DFT results

| crystal | symmetry | functional | formation energy from the elements [eV/atom] |
|---|---|---|---|
| Hf$_{2}$RbCl$_{6}$ | P$\bar{3}$1m, No. 162 | DFT-HSE06 | -1.62 |